Task: estimate the one-shot HSE06 on r2SCAN+rVV10 orbitals and geometries result for an unsupported 6-cation-layer (001) slab cleaved from ferroelectric o-ZrO2 (Pca21) (P ∥ c, 1×2 supercell of area 53 Å², 2 OH⁻/H⁺ adsorbate pairs on the +/− polar faces, 1 Ba on Zr sites plus 1 V_O, dopants in the first cation layer at the + face) (remark: the same calculation in r2SCAN+rVV10 missed its lab check; includes a lasting rearrangement of the host).
Answer: Ba segregation energy with respect to the film middle (negative = segregation favored) -2.108 eV per Ba